First-principles data

crystal, symmetry, theory, frequency of the lowest Γ-point optical mode (negative values denote imaginary frequencies) [cm⁻¹]
IrSbTe, Pmn21, MACE-MPA-0 (machine-learned potential), 79.19
Al4 As4 B1 Sb1, #160, PET-MAD-S 1.6 (machine-learned potential), 46.22